{"compound": "a free-standing (100) film of 6 cation layers cut from monoclinic (P21/c) HfO2", "system": "with 1 H2O taken up on each face per 27 Å² cell", "method": "r²SCAN+rVV10", "remark": "not checked against measurements", "σ_surf along the 5.18 Å cell vector (tension-positive convention) [N/m]": 0.90, "surface stress f⊥ (perpendicular to the 5.18 Å cell edge, positive for tension) [N/m]": -0.03, "abs. shear surface stress (along the 5.18 Å cell axis) [N/m]": 0.04}
{"compound": "substrate-free Hf0.5Zr0.5O2 film 8 cation layers thick, cut parallel to the (100) plane of the tetragonal P42/nmc crystal", "system": "indexed on a 3.6 × 3.6 × 5.2 Å cell, Hf and Zr in alternate planes, with 2 H2O taken up on each face per 37 Å² cell", "method": "r²SCAN+rVV10", "remark": "not checked against measurements", "σ_surf along the 5.18 Å cell vector (tension-positive convention) [N/m]": -1.03, "surface stress f⊥ (perpendicular to the 5.18 Å cell edge, positive for tension) [N/m]": 2.31, "abs. shear surface stress (along the 5.18 Å cell axis) [N/m]": 0.74}